| compound | symmetry | case | theory | electron affinity χ [eV] |
|---|---|---|---|---|
| Hf2ZrS4Se2 | C2 | sheet, 3 layers | HSEsol | 5.11 |